Relaxed structures from a DFT study of an S vacancy near the interface of amorphous Al2O3 on monolayer MoS2

They can include metastable forms and reference structures, such as a clean host or a free molecule. Learned potentials proposed many of the starting structures, and made any amorphous part.

A periodic cell (Al120H16Mo32O188S63, charge -1, net moment 1 μB), relaxed in HSE06+D3(BJ):
419
Lattice="12.6898 10.9897 0 -12.6898 10.9897 0 0 0 19.6064" pbc="T T T"
S 1.985 4.497 1.5
S 5.188 4.537 1.519
S 6.755 7.248 1.528
S 0.401 7.28 1.499
S 3.59 7.267 1.469
S 2.015 10.015 1.544
S 5.203 10.037 1.499
S -9.086 12.753 1.547
S 0.395 1.777 1.614
S -4.342 4.522 1.575
S -1.167 4.523 1.552
S -5.928 7.261 1.593
S -2.769 7.28 1.571
S -10.668 9.995 1.587
S -7.501 10.002 1.578
S -4.345 10.016 1.589
S -1.202 10.019 1.592
S 8.362 10.013 1.554
S 11.5 10.005 1.583
S -5.925 12.769 1.57
S -2.759 12.764 1.595
S 0.396 12.775 1.644
S 3.597 12.767 1.576
S 6.769 12.771 1.565
S 9.94 12.762 1.569
S -4.343 15.508 1.573
S -1.163 15.503 1.589
S 1.995 15.498 1.614
S 5.175 15.503 1.588
S 0.42 18.244 1.573
S 3.601 18.235 1.585
S -2.766 18.253 1.572
Mo 2.026 6.329 2.975
Mo 5.124 6.38 3.027
Mo 3.66 9.072 2.99
Mo -2.744 3.613 3.102
Mo 0.424 3.625 3.103
Mo 3.592 3.623 3.057
Mo -4.334 6.347 3.118
Mo -1.155 6.357 3.073
Mo -9.082 9.08 3.115
Mo -5.922 9.098 3.128
Mo -2.76 9.1 3.131
Mo 0.419 9.081 3.076
Mo 6.757 9.089 3.066
Mo 9.926 9.096 3.114
Mo -7.513 11.849 3.101
Mo -1.18 11.836 3.14
Mo 2.02 11.837 3.104
Mo 5.186 11.833 3.092
Mo 8.348 11.841 3.097
Mo 11.516 11.836 3.117
Mo -10.676 11.855 3.095
Mo -4.354 11.85 3.121
Mo -5.942 14.611 3.1
Mo -2.761 14.605 3.124
Mo 3.595 14.584 3.131
Mo 6.768 14.588 3.12
Mo -4.364 17.338 3.1
Mo -1.175 17.343 3.109
Mo 2.006 17.338 3.125
Mo 5.179 17.327 3.132
Mo 0.404 20.078 3.105
Mo 0.412 14.602 3.161
S 0.429 1.788 4.64
S -1.153 4.555 4.618
S 2.055 4.589 4.598
S 5.118 4.591 4.602
S 0.504 7.244 4.58
S -2.725 7.258 4.643
S 6.673 7.276 4.609
S 2.069 9.917 4.556
S 5.167 9.947 4.609
S -10.69 10.008 4.603
S 8.328 10.004 4.632
S 3.607 12.729 4.638
S 6.764 12.741 4.646
S -9.094 12.789 4.609
S -5.948 12.783 4.649
S 9.935 12.767 4.629
S -2.777 18.256 4.641
S -4.325 4.511 4.654
S -5.918 7.261 4.664
S -7.513 10.024 4.653
S -4.343 10.02 4.67
S -1.145 9.99 4.652
S 11.517 10.007 4.652
S 0.43 12.738 4.67
S -2.769 12.771 4.655
S -4.365 15.518 4.651
S -1.185 15.539 4.657
S 2.014 15.514 4.678
S 5.185 15.492 4.668
S 3.594 18.249 4.665
S 0.411 18.257 4.651
H 2.029 10.62 6.567
H -10.696 10.666 6.614
H -4.341 6.958 6.779
H -4.321 17.952 6.781
H 8.893 12.618 6.949
H -3.622 12.873 7.047
O -1.278 3.464 7.296
H -9.48 13.279 7.333
H 3.22 13.286 7.337
O -1.286 14.475 7.338
O 2.254 2.613 7.379
O 2.254 13.588 7.38
O -10.441 10.906 7.513
O 2.27 10.86 7.472
O -1.019 6.486 7.73
O -4.162 6.857 7.722
O -2.119 9.07 7.68
O -1.021 17.542 7.706
O -4.146 17.871 7.726
O -2.115 20.116 7.708
O -0.371 0.632 7.823
O -0.341 11.594 7.85
O 9.367 12.534 7.776
O -7.95 13.033 7.801
O 4.734 13.013 7.791
O 0.746 8.842 7.88
O -3.218 12.596 7.87
O 0.756 19.864 7.886
Al -1.56 1.97 8.05
O -6.004 15.546 8.013
O 6.633 15.543 8.014
O 3.92 4.808 8.063
O 1.102 5.304 8.06
O 3.857 15.761 8.114
Al -0.669 15.85 8.13
O 1.086 16.308 8.078
Al -0.643 4.785 8.172
Al -2.431 7.473 8.197
Al -0.691 9.83 8.234
Al 1.339 12.266 8.237
Al -1.428 12.993 8.174
Al -2.435 18.516 8.207
Al -0.673 20.856 8.248
Al 1.292 1.329 8.266
Al 0.753 7.088 8.304
O 2.748 7.55 8.31
Al 0.773 18.108 8.309
O 2.733 18.553 8.337
Al 2.291 4.08 8.411
O -8.131 9.896 8.431
O 4.596 9.896 8.408
Al -7.393 14.596 8.404
Al 5.256 14.578 8.41
Al 2.491 9.334 8.469
Al -10.189 9.365 8.488
Al 2.212 15.02 8.479
Al -5.567 6.061 8.61
O -7.074 7.125 8.584
O 5.652 7.138 8.582
Al -5.539 17.06 8.62
Al -7.504 11.598 8.693
Al 5.194 11.59 8.698
Al 3.999 6.422 8.759
Al 3.961 17.387 8.771
O -5.837 12.058 9.129
O 0.506 2.746 9.248
O 6.856 12.069 9.151
O 0.496 13.72 9.219
Al -7.174 8.718 9.364
Al 5.544 8.734 9.355
Al -4.115 12.375 9.409
Al 8.602 12.402 9.411
O -10.382 12.096 9.707
O 2.349 12.06 9.678
O -1.983 1.915 9.79
O -1.087 4.701 9.895
O -2.562 7.135 9.898
O -1.83 12.894 9.929
O -1.105 15.786 9.859
O -2.572 18.175 9.907
O 0.237 7.255 10.014
O -0.662 9.875 10.02
O 0.235 18.283 10.009
O -0.63 20.928 10.041
O 2.723 3.799 10.094
O -5.818 9.348 10.238
O 2.159 9.618 10.233
O -3.319 10.997 10.17
O 9.337 10.976 10.17
O -7.375 14.406 10.204
O 5.27 14.362 10.2
O 2.641 14.717 10.159
O -5.091 6.177 10.311
O 6.895 9.331 10.253
O -10.535 9.654 10.251
O -5.081 17.165 10.328
O 3.756 6.167 10.516
O 4.869 11.512 10.505
O -7.829 11.557 10.488
O 3.713 17.123 10.525
Al 1.713 2.494 10.633
O -4.642 13.543 10.641
O 8.042 13.555 10.647
Al -0.852 3.049 10.676
Al -1.141 6.286 10.739
Al 1.623 13.349 10.657
Al -0.892 14.225 10.676
Al 11.095 11.249 10.784
Al -1.47 11.253 10.813
Al -1.151 17.355 10.755
O -8.047 8.553 10.881
O 4.645 8.586 10.859
Al 0.572 8.799 10.904
Al -9.551 11.141 10.937
Al 3.137 11.099 10.941
Al -6.458 12.912 10.86
Al 6.236 12.898 10.853
Al 0.583 19.808 10.912
Al 4.053 4.466 11.109
Al -4.458 10.073 11.08
Al 8.223 10.064 11.116
Al 4.01 15.412 11.106
Al -3.726 7.091 11.307
Al -3.737 18.106 11.328
O -0.175 1.192 11.381
O 0.129 11.923 11.394
Al 3.43 7.571 11.608
Al 3.431 18.519 11.628
Al -7.052 9.943 11.727
Al 5.631 9.949 11.729
O 0.596 3.306 11.823
Al -5.837 5.592 11.784
O -3.513 8.793 11.811
O 0.512 14.224 11.836
Al -5.831 16.578 11.803
O 9.181 8.801 11.85
O -2.08 3.427 12.044
O -5.625 11.158 11.98
O 7.063 11.156 11.994
O -2.112 14.493 12.027
O -2.442 6.145 12.086
O 1.767 7.91 12.117
O 2.613 12.634 12.144
O -10.103 12.655 12.117
Al -3.829 14.095 12.07
Al 8.873 14.096 12.068
O -2.434 17.187 12.105
O 1.773 18.895 12.123
O -0.108 16.668 12.242
O 5.331 4.973 12.329
O -0.107 5.693 12.27
O -0.618 8.414 12.337
O 5.334 15.94 12.284
O -0.619 19.394 12.317
O 3.908 10.328 12.417
O -8.769 10.352 12.389
O -2.05 10.806 12.499
O 10.602 10.799 12.498
O 2.922 4.357 12.614
O -6.805 13.266 12.62
O 5.888 13.257 12.612
O 2.89 15.348 12.632
O -4.96 4.298 12.668
O -4.92 6.768 12.732
O 7.766 6.772 12.746
O -4.965 15.282 12.674
Al 0.719 1.609 12.861
Al 0.756 12.522 12.915
Al -2.14 9.087 12.99
Al -2.119 20.087 13.042
Al 1.05 4.451 13.103
Al -1.704 4.869 13.067
Al 0.483 7.158 13.132
Al 1.018 15.406 13.092
Al -1.724 15.899 13.087
Al 0.475 18.132 13.118
O -6.465 9.009 13.152
O 6.223 9.021 13.163
O -3.849 12.771 13.197
O 8.825 12.776 13.198
O 4.036 7.151 13.262
O 4.027 18.104 13.302
Al -5.59 12.228 13.601
Al 7.096 12.227 13.603
Al -9.477 13.699 13.627
Al 3.211 13.682 13.608
O -11.316 11.027 13.67
Al -2.353 12.02 13.707
Al 10.33 12.036 13.686
Al -6.613 14.789 13.723
Al 6.101 14.786 13.672
Al -9.575 10.813 13.816
O 1.42 11.016 13.786
Al 3.156 10.822 13.864
Al 3.485 5.581 13.959
Al 3.405 16.564 13.993
O -0.683 1.545 14.082
O 1.486 2.854 14.132
Al -4.541 5.68 14.075
O 1.622 5.868 14.127
Al -7.763 8.393 14.128
Al 4.928 8.394 14.142
O -0.68 12.534 14.084
O 1.487 13.836 14.132
Al -4.548 16.682 14.095
O 1.578 16.858 14.117
O -0.473 4.339 14.312
O -3.02 4.739 14.283
O -0.488 15.326 14.302
O -3.03 15.746 14.299
O -3.189 8.626 14.442
O 4.321 3.881 14.525
O 9.468 8.628 14.462
O 4.354 14.856 14.466
O -8.951 12.249 14.605
O 3.752 12.277 14.65
O -0.584 18.12 14.643
O -0.535 7.149 14.678
Al -5.179 9.129 14.729
Al 7.504 9.14 14.732
O -5.715 10.884 14.771
O 6.966 10.896 14.784
O -5.805 13.578 14.811
O 6.888 13.591 14.805
O -6.096 16.218 14.786
O 6.586 16.219 14.779
O -9.03 9.484 14.866
O 3.691 9.502 14.923
O -0.982 20.729 14.856
O -0.96 9.757 14.959
Al -12.432 10.947 15.023
Al 0.292 10.932 15.113
O -2.901 11.413 15.21
O 9.798 11.418 15.197
Al -0.086 2.815 15.377
Al -0.093 13.81 15.382
O -6.648 8.24 15.459
O 6.056 8.243 15.468
Al 0.077 5.629 15.66
O 3.778 5.98 15.695
O -4.183 6.532 15.677
Al -2.535 7.122 15.735
Al 0.06 16.621 15.654
O -4.192 17.515 15.707
O 3.658 16.834 15.786
Al -2.55 18.107 15.75
Al -0.137 19.359 15.946
Al -2.756 4.332 16.012
Al -0.122 8.366 16.006
Al -2.62 9.79 16.012
Al 10.046 9.79 15.994
Al -2.784 15.328 16.032
O 1.17 20.598 16.075
O 0.533 1.263 16.218
O -1.864 2.805 16.227
O 1.195 9.593 16.166
O -1.883 13.801 16.23
Al 4.449 15.31 16.225
O 0.528 12.277 16.255
Al -8.578 12.374 16.345
Al 4.31 4.394 16.391
O -1.66 5.661 16.371
Al -9.803 9.496 16.443
O -4.416 9.601 16.39
O 8.266 9.619 16.403
Al 4.106 12.423 16.396
O -1.671 16.649 16.386
O 0.678 4.097 16.493
Al 2.917 9.537 16.503
O 0.69 15.096 16.469
Al -5.566 5.49 16.555
O 1.011 6.955 16.639
Al -5.592 10.99 16.611
Al 7.09 11.002 16.62
Al -5.683 13.723 16.572
Al 7.047 13.729 16.564
Al -5.606 16.463 16.562
O 0.981 17.985 16.587
Al -2.833 12.375 16.674
Al 9.874 12.37 16.666
O -1.77 19.334 16.736
O 3.34 2.904 16.757
O -4.327 4.114 16.756
O -1.776 8.324 16.764
O -6.937 12.263 16.848
O 3.381 13.999 16.803
O -4.361 15.095 16.77
O 5.76 12.295 16.863
Al 2.723 6.626 16.98
O -6.809 15.057 17.017
O 5.935 15.065 17.024
Al -7.095 8.061 17.147
O -9.655 11.141 17.15
O -4.525 12.414 17.125
O 8.183 12.417 17.122
Al 2.652 17.593 17.074
Al 5.606 8.066 17.155
O 3.027 11.198 17.193
O -9.032 8.125 17.261
O 3.674 8.146 17.3
O -2.117 10.977 17.478
O 10.594 10.968 17.454
Al 1.997 3.727 17.558
O -6.338 6.637 17.622
O 6.334 6.63 17.637
Al -11.293 11.737 17.634
Al 1.995 14.812 17.597
O -6.702 9.755 17.669
O 5.981 9.768 17.671
Al 1.386 11.795 17.686
O 2.949 5.138 17.873
H -1.34 10.844 18.048
H 11.361 10.813 18.03
O 2.64 16.28 18.178
H -7.203 10.189 18.362
H 5.546 10.162 18.431
O 1.552 2.312 18.544
O -12.312 10.742 18.587
O 0.345 10.81 18.621
O 1.563 13.365 18.562
H 0.636 10.236 19.328
H 0.669 21.155 19.291
H 1.017 2.311 19.357
H 1.044 13.376 19.384

A periodic cell (Al120H16Mo32O188S63, charge -2, net moment 2 μB), relaxed in HSE06+D3(BJ):
419
Lattice="12.6898 10.9897 0 -12.6898 10.9897 0 0 0 19.6064" pbc="T T T"
S 2.044 4.49 1.513
S 0.436 7.281 1.498
S 3.652 7.254 1.458
S 6.842 7.269 1.516
S 2.044 10.017 1.537
S 5.263 10.024 1.51
S -7.457 15.475 1.503
S 0.451 1.771 1.629
S -4.29 4.51 1.589
S -1.114 4.518 1.564
S -5.88 7.245 1.603
S -2.726 7.27 1.58
S -10.62 9.984 1.595
S -7.456 9.985 1.583
S -4.305 10.001 1.592
S -1.173 10.016 1.593
S 8.421 10.014 1.565
S -9.042 12.733 1.552
S -5.88 12.746 1.568
S -2.718 12.756 1.594
S 0.438 12.768 1.649
S 3.645 12.755 1.583
S 6.824 12.76 1.578
S 9.997 12.758 1.585
S -4.292 15.501 1.569
S -1.114 15.498 1.592
S 2.045 15.486 1.621
S 5.227 15.488 1.599
S 0.474 18.237 1.581
S 3.651 18.22 1.593
S -2.703 18.255 1.576
S -1.133 20.991 1.599
Mo 5.222 6.341 2.983
Mo 2.059 6.362 2.97
Mo 3.665 9.068 2.98
Mo -2.689 3.608 3.116
Mo 0.478 3.623 3.11
Mo 3.644 3.598 3.064
Mo -4.286 6.336 3.129
Mo -1.108 6.358 3.081
Mo -9.034 9.066 3.122
Mo -5.878 9.084 3.135
Mo -2.722 9.092 3.136
Mo 0.45 9.084 3.075
Mo 6.822 9.089 3.077
Mo 9.984 9.093 3.125
Mo -10.623 11.84 3.106
Mo -7.467 11.831 3.105
Mo -4.31 11.837 3.122
Mo -1.143 11.83 3.141
Mo 2.059 11.827 3.108
Mo 5.234 11.823 3.096
Mo 8.406 11.835 3.111
Mo 11.573 11.831 3.131
Mo -5.893 14.59 3.09
Mo -2.715 14.597 3.122
Mo 3.642 14.57 3.138
Mo 6.82 14.576 3.132
Mo -4.303 17.336 3.093
Mo -1.122 17.336 3.115
Mo 2.056 17.326 3.133
Mo 5.228 17.312 3.142
Mo 0.458 20.068 3.118
Mo 0.458 14.594 3.164
S -1.094 4.556 4.625
S 2.11 4.607 4.589
S 5.18 4.579 4.592
S 0.551 7.257 4.592
S 6.729 7.257 4.602
S 2.1 9.905 4.565
S 5.195 9.928 4.599
S -10.636 9.994 4.615
S 8.384 9.999 4.645
S 3.652 12.712 4.641
S -9.043 12.774 4.618
S -5.902 12.772 4.648
S 9.993 12.763 4.644
S -4.321 15.512 4.641
S -2.725 18.247 4.646
S 0.487 1.786 4.651
S -4.274 4.501 4.667
S -5.871 7.249 4.673
S -2.678 7.253 4.653
S -7.466 10.01 4.66
S -4.301 10.012 4.676
S -1.109 9.987 4.654
S 0.469 12.728 4.671
S 6.813 12.727 4.656
S -2.729 12.765 4.655
S -1.14 15.53 4.657
S 2.06 15.501 4.683
S 5.232 15.476 4.676
S 0.463 18.244 4.661
S 3.643 18.235 4.674
S -1.116 20.99 4.665
H 2.045 10.636 6.561
H -10.672 10.681 6.607
H -4.347 6.96 6.777
H -4.351 17.983 6.778
H 8.881 12.583 6.942
H -3.665 12.797 7.015
O -1.292 3.467 7.305
H -9.491 13.281 7.329
H 3.207 13.288 7.333
O -1.296 14.473 7.34
O 2.245 2.616 7.384
O 2.244 13.593 7.386
O -10.449 10.91 7.52
O 2.255 10.868 7.478
O -1.026 6.49 7.737
O -4.168 6.863 7.721
O -2.131 9.078 7.693
O -1.028 17.539 7.711
O -4.159 17.882 7.719
O -2.126 20.117 7.716
O -0.382 0.634 7.828
O 9.354 12.528 7.773
O -7.957 13.036 7.807
O 4.728 13.02 7.798
O 0.735 8.846 7.889
O -0.357 11.599 7.852
O -3.249 12.579 7.851
O 0.746 19.865 7.891
Al -1.576 1.968 8.042
O -6.006 15.547 8.026
O 6.632 15.547 8.021
O 3.917 4.813 8.064
O 1.094 5.307 8.065
Al -1.47 12.983 8.144
Al -0.674 15.845 8.131
O 3.855 15.769 8.111
O 1.08 16.31 8.079
Al -0.651 4.788 8.172
Al -2.439 7.477 8.195
Al -0.699 9.835 8.234
Al 1.323 12.274 8.24
Al -2.446 18.514 8.199
Al -0.683 20.858 8.247
Al 1.281 1.333 8.266
Al 0.744 7.091 8.302
O 2.739 7.556 8.315
Al 0.76 18.108 8.307
O 2.725 18.557 8.338
Al 2.289 4.087 8.404
O -8.135 9.9 8.43
O 4.589 9.903 8.411
Al -7.398 14.6 8.402
Al 5.253 14.585 8.409
Al 2.478 9.339 8.466
Al -10.202 9.367 8.486
Al 2.212 15.028 8.474
Al -5.57 6.068 8.609
O -7.078 7.131 8.585
O 5.644 7.144 8.582
Al -5.546 17.067 8.614
Al -7.51 11.601 8.692
Al 5.189 11.595 8.696
Al 3.993 6.428 8.754
Al 3.957 17.394 8.768
O -5.845 12.059 9.135
O 6.85 12.072 9.155
O 0.495 13.729 9.231
O 0.497 2.746 9.254
Al -7.179 8.724 9.362
Al 5.535 8.739 9.354
Al -4.12 12.379 9.408
Al 8.596 12.404 9.41
O -10.393 12.098 9.709
O 2.334 12.065 9.683
O -1.997 1.917 9.786
O -1.094 4.703 9.896
O -2.569 7.137 9.898
O -1.86 12.896 9.901
O -1.109 15.777 9.861
O -2.579 18.169 9.901
O 0.229 7.256 10.015
O -0.667 9.883 10.023
O 0.227 18.282 10.01
O -0.638 20.931 10.043
O 2.716 3.805 10.091
O -5.824 9.35 10.24
O 2.15 9.623 10.234
O -3.331 10.997 10.173
O 9.328 10.977 10.171
O -7.383 14.408 10.204
O 5.27 14.373 10.202
O 2.647 14.729 10.155
O -5.096 6.184 10.312
O 6.885 9.335 10.255
O -10.543 9.656 10.251
O -5.089 17.171 10.324
O 3.752 6.171 10.514
O 4.862 11.52 10.504
O -7.837 11.556 10.49
O 3.712 17.132 10.525
Al 1.709 2.502 10.631
O -4.649 13.546 10.64
O 8.036 13.557 10.647
Al -0.858 3.047 10.671
Al -1.148 6.287 10.737
Al 1.631 13.369 10.656
Al -0.885 14.201 10.661
Al -1.159 17.346 10.748
Al -1.493 11.257 10.807
Al 11.084 11.25 10.783
O -8.054 8.56 10.879
O 4.637 8.592 10.859
Al 0.564 8.801 10.902
Al -9.56 11.143 10.937
Al 3.131 11.103 10.937
Al -6.464 12.916 10.858
Al 6.23 12.904 10.851
Al 0.573 19.809 10.91
Al 4.047 4.47 11.106
Al -4.467 10.074 11.085
Al 8.216 10.064 11.117
Al 4.011 15.422 11.106
Al -3.73 7.095 11.308
Al -3.742 18.104 11.322
O -0.192 1.197 11.385
O 0.084 11.958 11.392
Al 3.424 7.574 11.606
Al 3.423 18.527 11.626
Al -7.062 9.95 11.724
Al 5.624 9.952 11.729
O 0.59 3.308 11.823
Al -5.84 5.596 11.784
O -3.517 8.796 11.814
O 9.177 8.8 11.845
O 0.517 14.238 11.835
Al -5.837 16.58 11.798
O -2.086 3.429 12.043
O -5.632 11.161 11.982
O 7.058 11.156 11.998
O -2.109 14.48 12.021
O -2.447 6.147 12.086
O 1.761 7.912 12.116
O 2.603 12.641 12.142
O -10.11 12.66 12.117
Al -3.831 14.097 12.066
Al 8.868 14.098 12.066
O -2.442 17.178 12.098
O 1.765 18.899 12.122
O -0.115 16.673 12.243
O 5.325 4.977 12.327
O -0.113 5.695 12.27
O -0.624 8.417 12.338
O 5.33 15.948 12.288
O -0.626 19.401 12.32
O 3.902 10.336 12.415
O -8.779 10.353 12.39
O -2.063 10.809 12.499
O 10.59 10.801 12.499
O 2.915 4.361 12.611
O -6.813 13.269 12.618
O 5.884 13.262 12.611
O 2.888 15.353 12.631
O -4.964 4.301 12.666
O -4.924 6.772 12.732
O 7.761 6.773 12.742
O -4.969 15.284 12.667
Al 0.711 1.614 12.859
Al 0.743 12.537 12.908
Al -2.143 9.093 12.994
Al -2.128 20.09 13.04
Al 1.045 4.454 13.102
Al -1.708 4.87 13.067
Al 0.478 7.16 13.131
O -6.472 9.014 13.149
Al 1.014 15.414 13.093
Al -1.727 15.891 13.079
Al 0.466 18.137 13.118
O 6.216 9.023 13.163
O -3.857 12.775 13.195
O 8.82 12.779 13.198
O 4.03 7.155 13.258
O 4.021 18.111 13.299
Al -5.597 12.232 13.6
Al 7.09 12.23 13.603
Al -9.483 13.704 13.627
Al 3.204 13.687 13.609
O -11.323 11.032 13.667
Al -2.36 12.026 13.705
Al 10.324 12.039 13.687
Al -6.622 14.793 13.722
Al 6.095 14.79 13.674
Al -9.583 10.818 13.817
O 1.408 11.024 13.771
Al 3.145 10.826 13.861
Al 3.482 5.584 13.957
Al 3.403 16.57 13.99
O -0.689 1.549 14.083
O 1.48 2.858 14.132
Al -4.544 5.683 14.074
O 1.617 5.871 14.126
Al -7.769 8.4 14.127
Al 4.921 8.397 14.144
O -0.688 12.54 14.083
O 1.482 13.843 14.132
Al -4.55 16.681 14.087
O 1.574 16.864 14.115
O -0.478 4.341 14.313
O -3.025 4.74 14.282
O -0.492 15.329 14.302
O -3.035 15.74 14.291
O -3.197 8.629 14.442
O 4.312 3.887 14.525
O 9.46 8.633 14.459
O 4.348 14.859 14.468
O -8.957 12.253 14.604
O 3.743 12.281 14.647
O -0.591 18.124 14.644
O -0.541 7.151 14.677
Al -5.184 9.134 14.729
Al 7.497 9.145 14.734
O -5.721 10.888 14.77
O 6.959 10.901 14.785
O -5.812 13.581 14.808
O 6.884 13.595 14.803
O -6.1 16.221 14.777
O 6.583 16.223 14.776
O -9.033 9.491 14.867
O 3.683 9.507 14.918
O -0.969 9.76 14.95
O -0.991 20.734 14.858
Al -12.436 10.947 15.023
Al 0.287 10.933 15.104
O -2.907 11.418 15.208
O 9.791 11.424 15.198
Al -0.09 2.816 15.38
Al -0.099 13.812 15.383
O -6.653 8.247 15.459
O 6.047 8.255 15.472
Al 0.072 5.63 15.661
O 3.776 5.992 15.688
O -4.188 6.534 15.676
Al -2.541 7.124 15.736
Al 0.052 16.622 15.655
O -4.195 17.514 15.698
Al -2.555 18.11 15.747
O 3.655 16.842 15.78
Al -0.142 19.361 15.947
Al -2.762 4.334 16.013
Al -0.126 8.368 16.003
Al -2.626 9.795 16.01
Al 10.041 9.795 15.994
Al -2.792 15.329 16.028
O 1.192 9.591 16.143
O 1.169 20.594 16.057
O 0.528 1.262 16.219
O -1.87 2.808 16.229
O 0.522 12.277 16.25
O -1.889 13.804 16.229
Al 4.435 15.315 16.23
Al -8.586 12.378 16.345
Al 4.294 4.404 16.402
O -1.666 5.663 16.37
Al -9.809 9.501 16.444
O -4.421 9.606 16.388
O 8.262 9.623 16.401
Al 4.098 12.424 16.395
O -1.679 16.651 16.381
O 0.674 4.098 16.495
Al 2.911 9.542 16.501
O 0.683 15.098 16.47
Al -5.574 5.49 16.552
O 1.006 6.956 16.637
Al -5.6 10.993 16.612
Al 7.081 11.003 16.625
Al -5.692 13.725 16.57
Al 7.038 13.73 16.563
Al -5.616 16.464 16.555
O 0.973 17.985 16.588
Al -2.839 12.377 16.675
Al 9.867 12.373 16.67
O -1.777 19.336 16.733
O 3.33 2.905 16.755
O -4.335 4.116 16.753
O -1.781 8.328 16.76
O -6.943 12.267 16.844
O 3.37 13.999 16.799
O -4.369 15.096 16.763
O 5.753 12.3 16.856
Al 2.72 6.633 16.977
O -6.818 15.06 17.008
O 5.926 15.067 17.018
Al -7.102 8.064 17.147
O -9.663 11.145 17.145
O -4.531 12.417 17.122
O 8.176 12.42 17.122
Al 2.647 17.597 17.07
Al 5.599 8.071 17.16
O 3.016 11.202 17.185
O -9.038 8.127 17.257
O 3.667 8.151 17.295
O -2.119 10.978 17.472
O 10.591 10.97 17.451
Al 1.991 3.727 17.566
O -6.348 6.638 17.615
O 6.326 6.63 17.625
Al -11.299 11.741 17.641
Al 1.986 14.81 17.601
O -6.709 9.757 17.668
O 5.975 9.77 17.678
Al 1.377 11.796 17.687
O 2.957 5.136 17.853
H -1.347 10.84 18.049
H 11.355 10.81 18.032
O 2.646 16.278 18.164
H -7.171 10.172 18.4
O 1.541 2.313 18.545
H 5.611 10.127 18.494
O -12.305 10.71 18.563
O 0.345 10.783 18.598
O 1.551 13.364 18.56
H 0.655 21.212 19.339
H 1.05 2.308 19.388
H 0.629 10.278 19.36
H 1.065 13.366 19.405
